Computed values

Crystal & Space group & System & Method & Lowest optical phonon at the zone centre (negative if imaginary) [cm⁻¹] & Mean electronic relative permittivity & Long-wavelength refractive index (mean over directions) & Birefringence (extraordinary less ordinary index) \\
\hline
GaBN2 & P3m1 & biaxially strained by +2% in the (0001) plane & DFT (PBEsol) & 256.7 & 5.482 & 2.341 & 0.034 \\